First-principles data

compound, space group, case, method, remark, Fermi contact term for ⁶⁹Ga [MHz], "b(⁶⁹Ga) (axial hf term, A∥ = a + 2b) [MHz]"
β-Ga2O3, C2/m, "Re on Ga's site, charge +1, spin 3/2, on the Ga site with 6 O at a mean 2.00 Å, about Cs symmetry, nucleus: Ga with 4 O at 1.83 to 1.86 Å, 3.39 Å from the atom with the most spin, mean of 2 alike", DD-PBE0 on HSE06 geometries, the isotropic part lacks core polarization, 20.8, 1.24
wurtzite GaN, -, "gallium-site scandium complexed with gallium-site iron, charge 0, spin 5/2, about C1 symmetry, nucleus: Ga with 4 N at 1.93 to 1.96 Å, 3.21 Å from the atom with the most spin", r2SCAN on HSE06 geometries, the isotropic part lacks core polarization; in a test radical the isotropic part was over 25% off the all-electron value, 8.43, 1.17